Calculated properties

PET-OMat-S+D3(BJ) (machine-learned potential) gives YBi2O4Cl (P4/mmm) (+2.25% biaxial strain in the (110) plane) an E_strained − E_unstrained of 8.054 meV per atom and a mean in-plane normal stress in the tension-positive convention of 3.348 GPa.

PBE predicts that layered hexagonal AlN (P6_3/mmc, #194) ((10-10)-plane biaxial strain: +0.75%) has an E_strained − E_unstrained of 1.049 meV per atom and a mean in-plane normal stress in the tension-positive convention of 2.243 GPa.

MACE-MPA-0 (machine-learned potential) gives WMoO5 (Amm2) (-1% biaxial strain in the (100) plane) an E_strained − E_unstrained of 3.334 meV per atom and a mean in-plane normal stress in the tension-positive convention of -3.812 GPa.

PBE+D3 predicts that MgZnO2 (Cmmm) (+0.8% biaxial strain in the (001) plane) has an E_strained − E_unstrained of 0.580 meV per atom and a mean in-plane normal stress in the tension-positive convention of 0.888 GPa.

PBEsol predicts that Ba2InNbO6 (P4/mmm, #123) ((001)-plane biaxial strain: +2%) has an E_strained − E_unstrained of 10.98 meV per atom and a mean in-plane normal stress in the tension-positive convention of 5.959 GPa.

PET-MAD-S 1.6 (machine-learned potential) predicts that defect chalcopyrite CdGa2S4 (I-4, #82) (-3% [100] uniaxial strain) has an E_strained − E_unstrained of 2.581 meV per atom and a uniaxial stress (+ tensile, − compressive) of -1.138 GPa.

PBE gives SnGeSi2O8 (P1, #1) ((001)-plane biaxial strain: +0.5%) an E_strained − E_unstrained of -0.073 meV per atom and a mean in-plane normal stress in the tension-positive convention of 0.163 GPa.

PET-OMat-S (machine-learned potential) gives shandite (Ni3Pb2S2) ((0001)-plane biaxial strain: -1%) an E_strained − E_unstrained of 1.184 meV per atom and a mean in-plane normal stress in the tension-positive convention of -1.076 GPa.

r2SCAN predicts that Na9Ga4 (Cmcm, #63) ((001)-plane biaxial strain: +3%) has an E_strained − E_unstrained of 6.470 meV per atom and a mean in-plane normal stress in the tension-positive convention of 1.270 GPa.

PET-OMAD-S (machine-learned potential) gives SiGeC14 (Imm2, #44) ((001)-plane biaxial strain: +1.5%) an E_strained − E_unstrained of 7.070 meV per atom and a mean in-plane normal stress in the tension-positive convention of 10.60 GPa.

PET-MAD-S 1.6+D3(BJ) (machine-learned potential) predicts that a 2D slab of As2Te3 (ε_xx = +1.5%, other strain components zero, x ∥ shortest lattice vector) has an E_strained − E_unstrained of 1.001 meV per atom and a uniaxial stress (tension positive) of 0.514 N/m.

PBEsol gives TaNO (C2/m, #12) ((001)-plane biaxial strain: +1.6%) an E_strained − E_unstrained of 10.01 meV per atom and a mean in-plane normal stress in the tension-positive convention of 7.572 GPa.

Tersoff (force field) predicts that SiO2 (Imma, #74) ((100)-plane biaxial strain: +1.6%) has an E_strained − E_unstrained of 3.718 meV per atom and a mean in-plane normal stress in the tension-positive convention of 1.894 GPa.

PBE predicts that K2TaNbO6 (P4mm, #99) ((001)-plane biaxial strain: -1.6%) has an E_strained − E_unstrained of 7.217 meV per atom and a mean in-plane normal stress in the tension-positive convention of -5.127 GPa.

PBE gives Ga4AlAsPSb3 (Cm) (+1.5% uniaxial strain along [001]) an E_strained − E_unstrained of 1.837 meV per atom and a uniaxial stress (+ tensile, − compressive) of 1.488 GPa.

optB88-vdW gives Hg5Se4Te (I-4m2, #119) (+1% [100] uniaxial strain) an E_strained − E_unstrained of 0.303 meV per atom and a uniaxial stress (+ tensile, − compressive) of 0.305 GPa.

MACE-MPA-0 (machine-learned potential) predicts that Ba3IrMn2O9 (R3m, #160) ((0001)-plane biaxial strain: -1.5%) has an E_strained − E_unstrained of 3.641 meV per atom and a mean in-plane normal stress in the tension-positive convention of -2.804 GPa.

SevenNet-0 (machine-learned potential) predicts that tetragonal BaTiO3 ((100)-plane biaxial strain: -1.5%) has an E_strained − E_unstrained of 3.573 meV per atom and a mean in-plane normal stress in the tension-positive convention of -2.903 GPa.

SevenNet-l3i5 (machine-learned potential) predicts that 6H-SiC ((0001) in-plane biaxial strain of +1.5%, no out-of-plane cell relaxation) has an E_strained − E_unstrained of 7.611 meV per atom and a mean in-plane normal stress in the tension-positive convention of 7.541 GPa.

PBEsol gives HfTiO4 (C2/m, #12) (uniaxial strain ∥ [010]: +3%, transverse dimensions constant) (remark: doubtful) an E_strained − E_unstrained of 10.11 meV per atom.

PET-OMat-S (machine-learned potential) predicts that InAlN2 (P3m1) (-4.5% uniaxial strain along [0001], other dimensions held) has an E_strained − E_unstrained of 27.47 meV per atom and a uniaxial stress (+ tensile, − compressive) of -14.83 GPa.

PET-OMAD-S (machine-learned potential) gives a 2D slab of Hf2TiSe3Te3 (isotropic in-plane strain of +0.5%) an E_strained − E_unstrained of 0.362 meV per atom and a mean in-plane stress (σ_xx + σ_yy)/2 (negative in compression) of 0.290 N/m.

rigid-ion Morse (force field) predicts that Zn2SnSiO6 (R3) (+3% biaxial strain in the (11-20) plane, other dimensions held) has an E_strained − E_unstrained of 25.31 meV per atom and a mean in-plane normal stress in the tension-positive convention of 12.45 GPa.

GFN1-xTB (tight binding) predicts that In3P2As (P3m1, #156) ((0001)-plane biaxial strain: +1.5%) has an E_strained − E_unstrained of 3.951 meV per atom and a mean in-plane normal stress in the tension-positive convention of 1.547 GPa.

r2SCAN+rVV10 predicts that GeSnS3Se (P3m1, #156) ((0001)-plane biaxial strain: -1.5%) has an E_strained − E_unstrained of 5.535 meV per atom and a mean in-plane normal stress in the tension-positive convention of -2.648 GPa.

PBE predicts that Rb2SnF6 (P-3, #147) (+1.8% shear deformation between [0001] and [1-100]) has an E_strained − E_unstrained of 0.113 meV per atom and a shear stress of 0.116 GPa.

MACE-MPA-0 (machine-learned potential) gives Fe5CoNi2B8 (Pm, #6) (+2% [100] uniaxial strain) an E_strained − E_unstrained of 1.834 meV per atom and a uniaxial stress (+ tensile, − compressive) of 3.729 GPa.

PET-OMat-S (machine-learned potential) predicts that Ti3Hf2C2N3 (I4/mmm, #139) ((001) in-plane biaxial strain of +2.4%, no out-of-plane cell relaxation) has an E_strained − E_unstrained of 22.07 meV per atom and a mean in-plane normal stress in the tension-positive convention of 12.64 GPa.

PET-MAD-S 1.6 (machine-learned potential) gives C16 Zr2Ni (-3% [100] uniaxial strain) an E_strained − E_unstrained of 2.010 meV per atom and a uniaxial stress (+ tensile, − compressive) of -1.425 GPa.

GFN1-xTB (tight binding) predicts that wurtzite GaN (P6_3mc, #186) ((11-20)-plane biaxial strain: +3%) has an E_strained − E_unstrained of 13.84 meV per atom and a mean in-plane normal stress in the tension-positive convention of 5.472 GPa.

MACE-MPA-0+D3(BJ) (machine-learned potential) gives TiSn3Se8 (P-3m1) (+1% uniaxial strain along [1-100]) an E_strained − E_unstrained of 0.656 meV per atom and a uniaxial stress (+ tensile, − compressive) of 0.843 GPa.

EAM (force field) predicts that FePdCo2 (I4/mmm, #139) ((001)-plane biaxial strain: +1.2%) has an E_strained − E_unstrained of 0.988 meV per atom and a mean in-plane normal stress in the tension-positive convention of 0.982 GPa.